Simulation summary

compound & space group & theory & remark & energy per atom referenced to the P213 structure [meV/atom] \\
\hline
CoSi & F-43m & WC & doubtful: it includes the strain energy of another functional's geometry & 1063 \\
FeSi (iron monosilicide) & No. 225 & r²SCAN & not the ground state; doubtful & 729.4 \\
α-cristobalite silicon dioxide & - & PET-OMAD-S+D3(BJ) (machine-learned potential) & - & -6.94 \\